First-principles data

r²SCAN+rVV10 run on Si2Cl6 adsorbed on hydroxylated wurtzite ZnO(0001), with 5.6 bridging OH per nm², coverage 0.92 per nm², intact (remark: the slab has an unscreened polarization field; at best metastable, as a reacted form is lower in r2SCAN+rVV10; a bond of the surface opens) finished: shortest bond length between an Si atom of the adsorbate and an O atom of the surface = 1.68 Å, O-H(surf)···Cl hydrogen bond length (shortest, H···Cl) = 2.28 Å, largest-magnitude change in Si-Cl bond length on adsorption (signed) = 0.220 Å, largest change in silicon-silicon bond length on adsorption = 0.042 Å